{"compound": "(100)-oriented SrCuZn₂Ga surface", "space_group": "Imm2, #44", "system": "8.5 Å thick film", "method": "r2SCAN+D3(BJ)-ATM", "work function [eV]": 3.49}
{"compound": "(101̄0)-oriented RhCo surface", "space_group": "P3̄m1, #164", "system": "9.0 Å thick film", "method": "SOGGA", "work function [eV]": 4.72}
{"compound": "(110)-oriented Hf₄TiZn₅ surface", "space_group": "P4/mmm, #123", "system": "6.8 Å thick film", "method": "HSE06", "work function [eV]": 4.41}
{"compound": "CoMnS3", "space_group": "P21/m", "system": "(100) surface, 11.3 Å film", "method": "WC", "work function [eV]": 5.46}